First-principles data

orthorhombic Sc5Ga2O2 (011) surface [No. 74] by DFT (r2SCAN) => E_vac − EF 3.56 eV
orthorhombic Li4La3Sb4 (011) surface [No. 71] by r2SCAN+rVV10 => E_vac − EF 2.37 eV
orthorhombic HfRhSi (112) surface [No. 62] by DFT (r2SCAN) => E_vac − EF 4.35 eV
monoclinic La3Re2O10 (111) surface [No. 12] by DFT (r2SCAN) => E_vac − EF 4.04 eV